First-principles data

crystal & space group & system & method & result \\
\hline
HfV$_5$CN$_5$ & P3m1, no. 156 & (0001) plane strained biaxially by -2.4% & DFT (PBE) & calculated band-gap energy 0.0 eV \\
ScNbC$_2$ & R-3m, no. 166 & (0001) plane strained biaxially by -1% & DFT (PBEsol) & near-Fermi-level density of states (DOS, window half-width ≈ 0.2 eV) 0.157 states/eV per atom; average electron speed at the Fermi level 5.449 10⁵ m/s; strain-induced change in total energy 3.764 meV atom⁻¹; mean in-plane normal stress in the tension-positive convention -5.286 GPa \\